Crystal; Symmetry; Method; Birefringence; Refractive index
cesium rubidium bismuth fluoride CsRb2BiF6; Pmmm, No. 47; HSE06, of the electrons alone, at long wavelengths; 0.028; 1.518
cesium calcium fluoride Cs2CaF4; I4/mmm, No. 139; r2SCAN, of the electrons alone, at long wavelengths; 0.006; 1.504
rubidium telluride Rb2Te9; C2, No. 5; r2SCAN, of the electrons alone, at long wavelengths; 2.030; 4.122
PbICl (lead chloride iodide); P4/nmm, No. 129; r2SCAN, of the electrons alone, at long wavelengths; 0.098; 2.570
K3Cu3P2; Cmcm; r2SCAN, of the electrons alone, at long wavelengths; 0.304; 2.529
CCuNO; Cmcm, No. 63; r2SCAN, of the electrons alone, at long wavelengths; 0.846; 2.204
CNS2Sc; Pmmn, No. 59; r2SCAN, of the electrons alone, at long wavelengths; 0.240; 2.092
Cl12Cs4Ge3Mg; R3m, No. 160; r2SCAN, of the electrons alone, at long wavelengths; 0.037; 2.011
SbSeI (antimony selenoiodide); Pnma, No. 62; r2SCAN, of the electrons alone, at long wavelengths; 0.854; 2.990
Cu2ZrSI4; I4/m; r2SCAN, of the electrons alone, at long wavelengths; 0.205; 2.947
SbSeBr (antimony selenobromide); Pnma, No. 62; r2SCAN, of the electrons alone, at long wavelengths; 0.710; 2.859
Mg7O13Si3; P-43n, No. 218; r2SCAN, of the electrons alone, at long wavelengths; 0.000; 1.587
monoclinic SiAs; C2/m; r2SCAN, of the electrons alone; 0.539; 3.080
Cd2Ru(CN)6 (cadmium hexacyanoruthenate(II)); P-31m, No. 162; r2SCAN, of the electrons alone, at long wavelengths; 0.135; 1.916
potassium strontium beryllium fluoride K2SrBe2F8; R-3m, No. 166; r2SCAN, of the electrons alone, at long wavelengths; 0.007; 1.429
lithium gold iodide LiAu2I3; Fmmm, No. 69; r2SCAN, of the electrons alone, at long wavelengths; 0.289; 2.355